Task: estimate the r2SCAN-L result for a Sb dopant on a Sn site (4-fold site) in orthorhombic Ag₄GaSn₃Sr₂ (No. 21) (1/9 substitution).
Answer: DOS near E_F (about ±0.4 eV) 0.446 states/eV per atom